First-principles data

crystal, space group, system, functional, computed band gap [eV]
monoclinic Ru6Ta5Zr, "P2/m, No. 10", -, HISS, 0.00
monoclinic CoTa5 (100) surface, "C2/m, No. 12", 9.6 Å thick, r2SCAN meta-GGA, 0.00
trigonal Cu2LaP2 (10-11) surface, "P-3m1, No. 164", 12.1 Å thick, r2SCAN+rVV10, 0.00
Au2Ag, Cmcm, "(100) surface, 4.1 Å film", HSE06 hybrid DFT, 0.00
monoclinic AuInAs2 (010) surface, "C2/m, No. 12", 5.5 Å thick, HISS, 0.00
Ba2CN2BrI, P1, -, evGW0@r2SCAN, 5.67
orthorhombic Ga2IrZr (010) surface, "Cmcm, No. 63", 9.7 Å thick, HSE12s, 0.00
monoclinic Pt2IrLa3 (100) surface, "C2/m, No. 12", 20.6 Å thick, HSE06 hybrid DFT, 0.00
rhombohedral InZn2La4 (0001) surface, "R-3m, No. 166", 8.4 Å thick, HSE06 hybrid DFT, 0.00
AgGaOS, P21/c, "(001) surface, 8.7 Å film", HISS, 3.37
tetragonal AgSbHF5, "I4mm, No. 107", -, WC, 1.67
cubic Au12Ge, "Im-3, No. 204", -, HISS, 0.00
tetragonal GaNi2Mg (110) surface, "P4/mmm, No. 123", 4.1 Å thick, r2SCAN meta-GGA, 0.00
trigonal La3P2S (11-20) surface, "P-3m1, No. 164", 8.4 Å thick, TM, 0.00
CsCl-type TlLa (110) surface, -, 8.3 Å thick, HSE06 hybrid DFT, 0.00
hexagonal GaPdSc (11-20) surface, "P-6m2, No. 187", 10.9 Å thick, HSE06 hybrid DFT, 0.00
monoclinic InSbTe4 (010) surface, "C2/m, No. 12", 4.3 Å thick, HSE06 hybrid DFT, 0.62
Rb2KRhF6, Fm-3m, -, HSE06 hybrid DFT, 4.74
InGe, P4/mmm, -, r2SCAN-L, 0.00
hexagonal Al3NiY3Ge2 (10-10) surface, "P-62m, No. 189", 17.9 Å thick, r2SCAN+rVV10, 0.00
Sc2IrCo, Fm-3m, -, r2SCAN meta-GGA, 0.00
AgPt, -, "(110) slab, film thickness ~8 Å, {100}-oriented with respect to the parent cubic axes, Cd in place of the outermost Ag", HSE06 hybrid DFT, 0.00
cubic IrAsTe (001) surface, "P213, No. 198", 6.2 Å thick, HSE06 hybrid DFT, 0.96
tetragonal CuTiSb, "I4/mmm, No. 139", -, GGA-PBEsol, 0.00